Computed values

* molybdenum oxytrifluoride in Cm, No. 8: r2SCAN+U+rVV10 and HSE06 highest thickness-shear piezoelectric coupling K² 29.5 %, largest thin-film piezoelectric coefficient e_31,f 1.47 C m⁻², highest piezoelectric harvester figure of merit 22.3 GPa
* Au2(SeO3)2(SeO4) in Cmc21, No. 36: r2SCAN+rVV10 and r2SCAN highest thickness-shear piezoelectric coupling K² 9.8 %, largest thin-film piezoelectric coefficient e_31,f 0.25 C m⁻², highest piezoelectric harvester figure of merit 0.88 GPa
* K4CuV5O15Cl in P4: r2SCAN and HSE06 highest thickness-shear piezoelectric coupling K² 3.7 %, largest thin-film piezoelectric coefficient e_31,f 0.18 C m⁻², highest piezoelectric harvester figure of merit 0.55 GPa
* GaCrWO6 in P42nm, No. 102: r2SCAN+U and HSE06 highest thickness-shear piezoelectric coupling K² 0.3 %, largest thin-film piezoelectric coefficient e_31,f 0.28 C m⁻², highest piezoelectric harvester figure of merit 0.41 GPa
* Nb3TeI7 in P3m1, No. 156: r2SCAN+rVV10 and r2SCAN highest thickness-shear piezoelectric coupling K² 2.0 %, largest thin-film piezoelectric coefficient e_31,f 0.17 C m⁻², highest piezoelectric harvester figure of merit 0.32 GPa
* barium carbonate in R3m, No. 160: r²SCAN highest thickness-shear piezoelectric coupling K² 9.5 %, largest thin-film piezoelectric coefficient e_31,f 0.37 C m⁻², highest piezoelectric harvester figure of merit 2.0 GPa
* SrYAl3O7 in Cmm2: r²SCAN highest thickness-shear piezoelectric coupling K² 11.8 %, largest thin-film piezoelectric coefficient e_31,f 0.85 C m⁻², highest piezoelectric harvester figure of merit 7.1 GPa
* Zr11VO24 in Pmm2, No. 25: r2SCAN+U and HSE06 highest thickness-shear piezoelectric coupling K² 22.4 %, largest thin-film piezoelectric coefficient e_31,f 3.67 C m⁻², highest piezoelectric harvester figure of merit 19.3 GPa
* Zn2SnGeN4 in Pmn21, No. 31: r²SCAN highest thickness-shear piezoelectric coupling K² 3.0 %, largest thin-film piezoelectric coefficient e_31,f 0.73 C m⁻², highest piezoelectric harvester figure of merit 5.0 GPa
* In3AsP2 in Cc: r2SCAN+rVV10 and r2SCAN highest thickness-shear piezoelectric coupling K² 0.0 %, largest thin-film piezoelectric coefficient e_31,f 0.01 C m⁻², highest piezoelectric harvester figure of merit 0 GPa
* Co4SnSe8 in F-43m, No. 216: r²SCAN highest thickness-shear piezoelectric coupling K² 0.0 %, largest thin-film piezoelectric coefficient e_31,f 0.05 C m⁻², highest piezoelectric harvester figure of merit 0.02 GPa
* Sr2MgZrS5 in Cmc21: r²SCAN highest thickness-shear piezoelectric coupling K² 2.8 %, largest thin-film piezoelectric coefficient e_31,f 0.30 C m⁻², highest piezoelectric harvester figure of merit 0.58 GPa
* SrBi3Fe3TiO12 in R3, No. 146: r2SCAN+U and HSE06 highest thickness-shear piezoelectric coupling K² 39.4 %, largest thin-film piezoelectric coefficient e_31,f 4.21 C m⁻², highest piezoelectric harvester figure of merit 23.4 GPa
* Mn2VO3(PO4) in Cm, No. 8: r2SCAN+U and HSE06 highest thickness-shear piezoelectric coupling K² 37.9 %, largest thin-film piezoelectric coefficient e_31,f 2.44 C m⁻², highest piezoelectric harvester figure of merit 32.3 GPa
* ordered Hg0.2Cd0.8Se in R3m, No. 160: r2SCAN+rVV10 and r2SCAN highest thickness-shear piezoelectric coupling K² 2.6 %, largest thin-film piezoelectric coefficient e_31,f 0.30 C m⁻², highest piezoelectric harvester figure of merit 0.8 GPa
* LaY15O24 in C2, No. 5: r²SCAN highest thickness-shear piezoelectric coupling K² 0.1 %, largest thin-film piezoelectric coefficient e_31,f 0.05 C m⁻², highest piezoelectric harvester figure of merit 0.02 GPa
* InAl2N3 in Cc, No. 9: r²SCAN highest thickness-shear piezoelectric coupling K² 2.7 %, largest thin-film piezoelectric coefficient e_31,f 0.61 C m⁻², highest piezoelectric harvester figure of merit 4.4 GPa
* Ca4Bi6O13 in Amm2, No. 38: r²SCAN highest thickness-shear piezoelectric coupling K² 4.6 %, largest thin-film piezoelectric coefficient e_31,f 0.80 C m⁻², highest piezoelectric harvester figure of merit 5.2 GPa
* Zn4P6ON12 in I-43m: r²SCAN highest thickness-shear piezoelectric coupling K² 0.1 %, largest thin-film piezoelectric coefficient e_31,f 0.09 C m⁻², highest piezoelectric harvester figure of merit 0.1 GPa
* Bi2FeTiO6 in P1, No. 1: r2SCAN+U and HSE06 highest thickness-shear piezoelectric coupling K² 52.0 %, largest thin-film piezoelectric coefficient e_31,f 5.66 C m⁻², highest piezoelectric harvester figure of merit 52.3 GPa
* CuBeGaSe3 in Cm, No. 8: r²SCAN highest thickness-shear piezoelectric coupling K² 0.8 %, largest thin-film piezoelectric coefficient e_31,f 0.15 C m⁻², highest piezoelectric harvester figure of merit 0.2 GPa
* CuZn2AlS4 in I-42m, No. 121: r²SCAN highest thickness-shear piezoelectric coupling K² 0.7 %, largest thin-film piezoelectric coefficient e_31,f 0.16 C m⁻², highest piezoelectric harvester figure of merit 0.3 GPa
* Eu3GaO6 in Cmc21, No. 36: r2SCAN and HSE06 highest thickness-shear piezoelectric coupling K² 0.5 %, largest thin-film piezoelectric coefficient e_31,f 0.27 C m⁻², highest piezoelectric harvester figure of merit 0.65 GPa
* CALYO in I4mm, No. 107: r²SCAN highest thickness-shear piezoelectric coupling K² 1.9 %, largest thin-film piezoelectric coefficient e_31,f 0.67 C m⁻², highest piezoelectric harvester figure of merit 3.1 GPa